Calculated properties

Calculations on La₂ZnSn in Fm-3m with r²SCAN yield an electronic density of states at the Fermi level N(EF) of 0.62 per eV per atom.

Calculations on DyFeSi in P4/nmm with r²SCAN yield an electronic density of states at the Fermi level N(EF) of 0.81 per eV per atom.

Calculations on Pd8BAs2 in C2/m with r²SCAN yield an electronic density of states at the Fermi level N(EF) of 0.35 per eV per atom.

With r²SCAN, we obtain for FeBe₅ in F-43m an electronic density of states at the Fermi level N(EF) of 0.33 per eV per atom.

Calculations on La₈RuIn₃ in P6₃mc with r²SCAN yield an electronic density of states at the Fermi level N(EF) of 0.55 per eV per atom.

Calculations on LuCo₄B₄ in P4₂/nmc with r²SCAN yield an electronic density of states at the Fermi level N(EF) of 0.33 per eV per atom.

Calculations on Ca3Pt4As4 in Pmmm with r²SCAN yield an electronic density of states at the Fermi level N(EF) of 0.47 per eV per atom.

With r²SCAN, we obtain for Zr₃Mn in P4/mmm an electronic density of states at the Fermi level N(EF) of 0.99 per eV per atom.

With r²SCAN, we obtain for MgCrON in P4/mmm an electronic density of states at the Fermi level N(EF) of 0.21 per eV per atom.

Calculations on Sr3Au4Ge4 in Immm with r²SCAN yield an electronic density of states at the Fermi level N(EF) of 0.48 per eV per atom.

With r²SCAN, we obtain for Ti₂CoNi in P4/mmm an electronic density of states at the Fermi level N(EF) of 0.87 per eV per atom.

Calculations on La5Sn4 in Pnma with r²SCAN yield an electronic density of states at the Fermi level N(EF) of 0.32 per eV per atom.